DFT results

| compound | symmetry | system | method | remark | result |
|---|---|---|---|---|---|
| AgPd6Mn2 | No. 12 | (100) face, 8.2 Å film | PBEsol | not the ground state | DOS within ~0.2 eV of EF 0.875 states/eV per atom; spin polarization near EF 6.80 %; largest single-site spin moment (m_max) 4.141 μB |
| GaAu2Mg3Ca2 | No. 8 | (010) face, 8.7 Å film | PBEsol | doubtful | DOS within ~0.2 eV of EF 0.608 states/eV per atom |
| WFePt2 | I4/mmm | - | HSE06 | - | DOS within ~0.2 eV of EF 0.399 states/eV per atom; spin polarization near EF -31.03 %; largest single-site spin moment (m_max) 3.228 μB |
| ordered W0.625Mo0.375 | No. 123 | (110) face, 11.1 Å film | HSE06 | doubtful | DOS within ~0.2 eV of EF 0.592 states/eV per atom |
| Al2Zr3 | No. 136 | (100) face, 3.8 Å film | r2SCAN | - | DOS within ~0.2 eV of EF 1.280 states/eV per atom |
| NiCu5 | C2/m | - | LDA | - | DOS within ~0.2 eV of EF 0.443 states/eV per atom |
| Co2SrGeN | No. 63 | (100) face, 7.8 Å film | r2SCAN | - | DOS within ~0.2 eV of EF 0.723 states/eV per atom |
| RhHfGe | No. 189 | (10-10) face, 11.3 Å film | r2SCAN+SOC | - | DOS within ~0.2 eV of EF 0.637 states/eV per atom |
| GaTi6N | No. 148 | (11-20) face, 11.5 Å film | HSE06 | - | DOS within ~0.2 eV of EF 0.640 states/eV per atom |
| Pd4Pt5Rh | No. 123 | (110) face, 5.8 Å film | vdW-DF-C09 | - | DOS within ~0.2 eV of EF 1.936 states/eV per atom |
| Ni2Sn3 | - | (0001) film, about 11 Å thick, with Co for the outermost Ni | HSE12 | - | DOS within ~0.2 eV of EF 0.385 states/eV per atom; spin polarization near EF 0.16 %; largest single-site spin moment (m_max) 1.934 μB |
| Ca3Pt4Si2 | C2/m | (010) surface, 8.5 Å film | optB88-vdW | - | DOS within ~0.2 eV of EF 0.507 states/eV per atom |
| Ga2La3Ge4 | No. 12 | (001) face, 8.5 Å film | HSE06 | - | DOS within ~0.2 eV of EF 0.369 states/eV per atom |
| Ir5MoTi4 | No. 123 | - | HISS | - | DOS within ~0.2 eV of EF 0.465 states/eV per atom |
| NiCo2Ta | No. 119 | - | PBEsol+SOC | - | DOS within ~0.2 eV of EF 0.846 states/eV per atom; largest single-site spin moment (m_max) 0.868 μB; magnitude of the largest atomic orbital magnetic moment 0.054 μB |
| VPd11 | Cmmm | (010) surface, 11.6 Å film | PBEsol | - | DOS within ~0.2 eV of EF 1.331 states/eV per atom |
| In3Au | - | (100) surface slab, about 10 Å thick, with Cu for the outermost In | LDA | doubtful: the cells may differ in a second way, such as a distortion that only some of them made, so their differences needn't come from the stated change | DOS within ~0.2 eV of EF 0.481 states/eV per atom |
| VTaB4 | No. 191 | (11-20) face, 4.6 Å film | optPBE-vdW | - | DOS within ~0.2 eV of EF 0.454 states/eV per atom |
| orthorhombic yttrium orthoferrite | No. 62 | (100) face, 11.1 Å film | r2SCAN | - | DOS within ~0.2 eV of EF 0.252 states/eV per atom; spin polarization near EF -28.22 %; largest single-site spin moment (m_max) 3.633 μB |
| AgAu2 | No. 139 | (001) face, 18.4 Å film | PBEsol+D3 | - | DOS within ~0.2 eV of EF 0.287 states/eV per atom |
| Sc2AgGa | P4/mmm | (110) surface, 9.3 Å film | HSE06 | - | DOS within ~0.2 eV of EF 0.597 states/eV per atom |
| Ba3LaS4 | P2/c | (110) surface, 11.1 Å film | r2SCAN+SOC | - | DOS within ~0.2 eV of EF 0.311 states/eV per atom |
| Mg3Zr4 | I4/mmm | (001) surface, 16.9 Å film | PBEsol | - | DOS within ~0.2 eV of EF 1.114 states/eV per atom |
| Fe4MoTa | - | (10-10) surface slab, about 8 Å thick, with Ru for the outermost Fe | r2SCAN | doubtful | DOS within ~0.2 eV of EF 1.073 states/eV per atom; spin polarization near EF -4.06 %; largest single-site spin moment (m_max) 2.602 μB |
| Ni4CaSi6 | No. 121 | (001) face, 12.6 Å film | HSE06 | - | DOS within ~0.2 eV of EF 0.242 states/eV per atom |
| SrMgGaGe2 | I-4m2 | - | HSE12s | - | DOS within ~0.2 eV of EF 0.281 states/eV per atom |
| HfTaSSe3 | Pm | sheet, 2 layers | r2SCAN+D3(BJ) | - | DOS within ~0.2 eV of EF 0.350 states/eV per atom |
| AuCa2Sr | No. 99 | - | r2SCAN+SOC | - | DOS within ~0.2 eV of EF 0.868 states/eV per atom; mean magnitude of the group velocity on the Fermi surface 3.450 10⁵ m/s |
| SnAu | No. 62 | (110) face, 9.9 Å film | PBEsol | doubtful | DOS within ~0.2 eV of EF 0.389 states/eV per atom |
| AlGaAg2Y | No. 129 | (100) face, 8.3 Å film | EV93 | - | DOS within ~0.2 eV of EF 0.686 states/eV per atom |
| Ag3Au2 | No. 71 | (010) face, 4.1 Å film | r2SCAN | - | DOS within ~0.2 eV of EF 0.328 states/eV per atom |
| MgRhSi2 | Cmcm | (010) surface, 4.5 Å film | HSE12s | - | DOS within ~0.2 eV of EF 0.644 states/eV per atom |